Calculated properties

| Crystal | Case | Functional | Remark | Intrinsic switching field from the maximum slope of the energy path, forward [MV/cm] | Intrinsic coercive field from the maximum slope of the switching path, backward [MV/cm] |
|---|---|---|---|---|---|
| zinc- and niobium-codoped wurtzite GaN, with 4.17% and 2.08% of cation sites occupied, respectively | stress-free, one quasi-random Ga45Zn2NbN48 cell, uniform polarization reversal through the layered hexagonal structure | PBEsol | the same calculation in r2SCAN+rVV10 missed its lab check; real films switch at far lower fields | 35.1 | 35.1 |
| orthorhombic Pca2₁ ZrO2 | (111) film at -3% biaxial strain, uniform polarization reversal through the tetragonal structure | PBEsol | the same calculation in r2SCAN+rVV10 missed its lab check; the tetragonal structure is distorted; real films switch at far lower fields | 10.7 | 10.7 |
| Pca2₁ ZrO2 with 3.12% Sc on cation sites and 1.56% F on anion sites | stress-free, one quasi-random Zr31ScO63F cell, uniform polarization reversal with oxygen crossing the cation planes, through Pbcm | r2SCAN | the same calculation in r2SCAN+rVV10 missed its lab check; real films switch at far lower fields | 14.3 | 14.3 |
| polar orthorhombic (Pca21) HfO2 with Sc on 6.25% of the cation sites and Ta on 6.25% of the cation sites | stress-free, one quasi-random Hf28Sc2Ta2O64 cell, uniform polarization reversal with the polar and spacer layers swapping roles | r2SCAN | the same calculation in r2SCAN+rVV10 missed its lab check; real films switch at far lower fields | 20.4 | 19.7 |
| Y-substituted wurtzite Al0.67Sc0.33N (12.5% cation-site substitution) | stress-free, one quasi-random Al26Sc16Y6N48 cell, uniform polarization reversal through the layered hexagonal structure | PBEsol | the same calculation in r2SCAN+rVV10 missed its lab check; real films switch at far lower fields | 8.7 | 8.3 |
| wurtzite GaN with Gd on 8.33% of the cation sites | (0001) film at 0% biaxial strain, one quasi-random Ga44Gd4N48 cell, uniform polarization reversal through the layered hexagonal structure | LDA | the same calculation in r2SCAN+rVV10 missed its lab check; real films switch at far lower fields | 42.1 | 42.1 |
| polar orthorhombic (Pca21) Hf0.5Zr0.5O2 with Y on 6.25% of the cation sites, compensating vacancies on 1.56% of the O sites and uncompensated vacancies on 1.56% of the O sites | stress-free, one quasi-random Hf15Zr15Y2O62 cell, uniform polarization reversal through the tetragonal structure | LDA | the same calculation in r2SCAN+rVV10 missed its lab check; real films switch at far lower fields | 9.0 | 7.4 |
| polar orthorhombic (Pca21) ZrO2 with Ti on 6.25% of the cation sites | (111) film at 0% biaxial strain, one quasi-random Zr30Ti2O64 cell, uniform polarization reversal with the polar and spacer layers swapping roles | LDA | the same calculation in r2SCAN+rVV10 missed its lab check; real films switch at far lower fields | 10.8 | 10.5 |
| wurtzite GaN doped with 50% Sc on the cation sites, with the dopants aligned in continuous columns along the c axis | stress-free, Ga24Sc24N48 cell, uniform polarization reversal through the layered hexagonal structure | PBEsol | the same calculation in r2SCAN+rVV10 missed its lab check; real films switch at far lower fields | 9.3 | 9.3 |
| polar orthorhombic (Pca21) HfO2 | (001) film at -1% biaxial strain, uniform polarization reversal with the polar and spacer layers swapping roles | r2SCAN | the same calculation in r2SCAN+rVV10 missed its lab check; real films switch at far lower fields | 20.3 | 20.3 |
| ZrO2 (polar orthorhombic, No. 29) doped with Y and Nb on 6.25% and 6.25% of the cation sites respectively | (001) film at 0% biaxial strain, one quasi-random Zr28Y2Nb2O64 cell, uniform polarization reversal through the tetragonal structure | LDA | the same calculation in r2SCAN+rVV10 missed its lab check; real films switch at far lower fields | 8.8 | 9.1 |
| polar orthorhombic (Pca21) Hf0.5Zr0.5O2 with Ga on 6.25% of the cation sites and compensating vacancies on 1.56% of the O sites | (001) film at 0% biaxial strain, one quasi-random Hf15Zr15Ga2O63 cell, uniform polarization reversal with the polar and spacer layers swapping roles | r2SCAN+rVV10 | this method missed its lab check; real films switch at far lower fields | 8.2 | 5.9 |
| polar orthorhombic (space group No. 29, Pca2_1) Hf0.5Zr0.5O2 containing Nb on 12.5% of cation sites and compensating cation-site vacancies on 3.12% of cation sites | stress-free, one quasi-random Zr14Hf13Nb4O64 cell, uniform polarization reversal through the tetragonal structure | PBEsol | the same calculation in r2SCAN+rVV10 missed its lab check; the tetragonal structure is no minimum here, so the path may pass by others; real films switch at far lower fields | 11.8 | 9.5 |
| vacancy-compensated Co-doped Pca2₁ HfO2, Co on 6.25% of cation sites and vacancies on 3.12% of O sites | stress-free, one quasi-random Hf30Co2O62 cell, uniform polarization reversal with oxygen crossing the cation planes, through Pbcm | r2SCAN | the same calculation in r2SCAN+rVV10 missed its lab check; real films switch at far lower fields | 18.0 | 17.9 |
| vacancy-compensated Mn-doped Pca2₁ HfO2, Mn on 9.38% of cation sites and vacancies on 4.69% of O sites | stress-free, one quasi-random Hf29Mn3O61 cell, uniform polarization reversal with the polar and spacer layers swapping roles | r2SCAN | the same calculation in r2SCAN+rVV10 missed its lab check; the polar phase is strongly distorted; real films switch at far lower fields | 7.7 | 3.7 |
| Gd-substituted wurtzite AlN (25% cation-site substitution) | stress-free, one quasi-random Al36Gd12N48 cell, uniform polarization reversal through the layered hexagonal structure | LDA | the same calculation in r2SCAN+rVV10 missed its lab check; real films switch at far lower fields | 26.6 | 24.2 |
| polar orthorhombic (Pca21) Hf0.5Zr0.5O2 with Ge on 6.25% of the cation sites | (001) film at -2% biaxial strain, one quasi-random Hf15Zr15Ge2O64 cell, uniform polarization reversal with the polar and spacer layers swapping roles | r2SCAN+rVV10 | this method missed its lab check; real films switch at far lower fields | 11.5 | 11.1 |
| polar orthorhombic (Pca21) HfO2 with Si on 6.25% of the cation sites | (001) film at -1% biaxial strain, one quasi-random Hf30Si2O64 cell, uniform polarization reversal through the tetragonal structure | r2SCAN+rVV10 | this method missed its lab check; the tetragonal structure is distorted; real films switch at far lower fields | 13.1 | 18.8 |
| polar orthorhombic (Pca21) HfO2 with Te on 6.25% of the cation sites | stress-free, one quasi-random Hf30Te2O64 cell, uniform polarization reversal through the tetragonal structure | r2SCAN+rVV10 | this method missed its lab check; the tetragonal structure is distorted; real films switch at far lower fields | 25.1 | 23.8 |
| vacancy-compensated Bi-doped Pca2₁ Hf0.5Zr0.5O2, Bi on 18.8% of cation sites and vacancies on 4.69% of O sites | stress-free, one quasi-random Hf13Zr13Bi6O61 cell, uniform polarization reversal with oxygen crossing the cation planes, through Pbcm | PBEsol | the same calculation in r2SCAN+rVV10 missed its lab check; real films switch at far lower fields | 18.2 | 15.3 |
| vacancy-compensated Ca-doped Pca2₁ ZrO2, Ca on 3.12% of cation sites and vacancies on 1.56% of O sites | (111) film at 0% biaxial strain, one quasi-random Zr31CaO63 cell, uniform polarization reversal with oxygen crossing the cation planes, through Pbcm | r2SCAN+rVV10 | this method missed its lab check; real films switch at far lower fields | 15.6 | 14.5 |
| polar orthorhombic (Pca21) ZrO2 with Ce on 6.25% of the cation sites | (111) film at 0% biaxial strain, one quasi-random Zr30Ce2O64 cell, uniform polarization reversal with oxygen crossing the cation planes, through Pbcm | LDA | the same calculation in r2SCAN+rVV10 missed its lab check; real films switch at far lower fields | 14.6 | 14.7 |
| B-substituted wurtzite AlN (25% cation-site substitution) | stress-free, one quasi-random Al36B12N48 cell, uniform polarization reversal through the layered hexagonal structure | r2SCAN | the same calculation in r2SCAN+rVV10 missed its lab check; real films switch at far lower fields | 29.2 | 32.6 |
| polar orthorhombic (Pca21) ZrO2 with C on 3.12% of the cation sites | stress-free, one quasi-random Zr31CO64 cell, uniform polarization reversal with the polar and spacer layers swapping roles | LDA | the same calculation in r2SCAN+rVV10 missed its lab check; real films switch at far lower fields | 10.5 | 4.5 |